## low-density a-InGaZnO4 (ρ = 5.24 g/cm³), Ga atom (bonded to 4 O at 1.81 to 1.90 Å) (the lower in coupling of 2 such), quenched sample no. 4, free of defects
r²SCAN results
remark: such values missed their lab check; a learned potential made the glass
quadrupole coupling C_Q of ⁷¹Ga: 18.2 MHz
field-gradient asymmetry η: 0.55